1. In₄PAsSb₂ (space group P3m1), neutral antimony antisite on the phosphorus site, under -0.75% of biaxial strain in the (0001) plane (on the ordered crystal's own axes), 32-atom cell, from the pure elements: GGA-PBE (remark: doubtful: it includes the strain energy of another functional's geometry) formation energy 0.46 eV
2. NaAg2 (space group Fd-3m), neutral Ag vacancy, 24-atom cell, Ag-rich: r²SCAN formation energy 0.78 eV
3. Ti₂HfCN₂ (space group P3m1), neutral carbon interstitial, 24-atom cell, from the pure elements: PET-OMat-S (machine-learned potential) formation energy 5.12 eV
4. Sb₂AsS₂ (space group C2/m), neutral arsenic interstitial, 30-atom cell, from the pure elements: optB88-vdW (remark: doubtful: it includes the strain energy of another functional's geometry) formation energy 2.52 eV
5. CaPd3O4 (space group Pm-3n), neutral Ca vacancy, 32-atom cell, from the pure elements: SCAN (remark: doubtful: it includes the strain energy of another functional's geometry) formation energy 6.83 eV
6. ZrNbO₄ (space group P4̄m2), neutral vacant zirconium site, 24-atom cell, from the pure elements: MACE-MPA-0 (machine-learned potential) formation energy 4.88 eV
7. ZrPtSi (space group Pnma), neutral platinum antisite on the zirconium site, 24-atom cell, from the pure elements: GGA-PBE formation energy 2.56 eV
8. Hf2ZrC3 (space group P-3m1), neutral Hf vacancy, 24-atom cell, from the pure elements: GGA-PBEsol formation energy 9.84 eV